Calculated properties

| Formula | Symmetry | System | Theory | Near-Fermi-level density of states (DOS, window half-width ≈ 0.4 eV) [states/eV per atom] |
|---|---|---|---|---|
| Ti10Ga3As3 | P-62m | neutral Ti interstitial, 48-atom cell | r²SCAN | 0.705 |